DFT results

crystal & case & method & remark & result \\
\hline
wurtzite ZnO, clean (10-10) surface & ordered monolayer of the thiol C11H24S (R-SH → RS* + H*, R = undecyl, H* on a surface anion), areal density 2.98 nm⁻², 1-molecule supercell & rev-vdW-DF2 & - & tail gauche bond count 0 per cell; mean molecule–substrate bond count 2 per molecule; average S–Zn bond length (molecule–surface) 2.42 Å \\
uncoated θ-TaN(0001) whose outermost layer is Ta & ordered monolayer of the carboxylic acid C19H38O2 (R-COOH → RCOO* + ½ H2, R = octadecyl), areal density 4.48 nm⁻², 1-molecule supercell & rev-vdW-DF2 & a carboxylate has bent over, and binds through its carbon too & tail gauche bond count 0 per cell; mean molecule–substrate bond count 9 per molecule; average O–Ta bond length (molecule–surface) 2.29 Å; average C–Ta bond length (molecule–surface) 2.49 Å \\
bare rutile SnO2(110) & ordered monolayer of the thiol C11H22S (R-SH → RS* + H*, R = undec-10-enyl, H* on a surface anion), 4.66 molecules per nm², 2 per cell & rev-vdW-DF2 & sensitive to the slab's thickness & tail gauche bond count 0 per cell; mean molecule–substrate bond count 1 per molecule; average S–Sn bond length (molecule–surface) 2.55 Å \\
unmodified GaN (10-10) surface & ordered monolayer of the alcohol C8H18O (R-OH → RO* + H*, R = octyl, H* on a surface anion), areal density 4.06 nm⁻², 2-molecule supercell & rev-vdW-DF2 & - & tail gauche bond count 0 per cell; mean molecule–substrate bond count 1 per molecule; average O–Ga bond length (molecule–surface) 1.85 Å \\
(100) face of bare copper & ordered monolayer of the carboxylic acid C12H25NO2 (R-COOH → RCOO* + ½ H2, R = 11-aminoundecyl), areal density 3.94 nm⁻², 1-molecule supercell & rev-vdW-DF2 & - & tail gauche bond count 0 per cell; mean molecule–substrate bond count 3 per molecule; average O–Cu bond length (molecule–surface) 2.07 Å \\
bare NiAl(110) & ordered monolayer of the thiol C11H25NS (R-SH → RS* + ½ H2, R = 11-aminoundecyl), 3.46 molecules per nm², 2 per cell & rev-vdW-DF2 & - & tail gauche bond count 0 per cell; mean molecule–substrate bond count 2 per molecule; average S–Ni bond length (molecule–surface) 2.29 Å; average S–Al bond length (molecule–surface) 2.37 Å \\
unmodified AlN (10-10) surface & ordered monolayer of the thiol C11H22S (R-SH → RS* + H*, R = undec-10-enyl, H* on a surface anion), areal density 2.59 nm⁻², 2-molecule supercell & rev-vdW-DF2 & - & tail gauche bond count 0 per cell; mean molecule–substrate bond count 2 per molecule; average S–Al bond length (molecule–surface) 2.50 Å \\
clean α-Al$_2$O$_3$(0001) surface & ordered monolayer of the carboxylic acid C7H5F9O2 (R-COOH → RCOO* + H*, R = 1H,1H,2H,2H-perfluorohexyl, H* on a surface anion), areal density 3.41 nm⁻², 2-molecule supercell & rev-vdW-DF2 & - & tail gauche bond count 0 per cell; mean molecule–substrate bond count 1.5 per molecule; average O–Al bond length (molecule–surface) 1.85 Å \\